Calculated properties

gaseous SeMe(SMe) (name: (methanethiolato)(methyl)selenium) was studied in G0W0@ωB97X-D3(BJ)//ωB97X-D3(BJ) (remark: not checked against measurements), where its binding energy of occupied level 9, counted from the highest, with levels of like energy grouped equals 21.6 eV, its binding energy of occupied level 10, counted from the highest, with levels of like energy grouped equals 23.7 eV and its binding energy of occupied level 11, counted from the highest, with levels of like energy grouped equals 24.8 eV.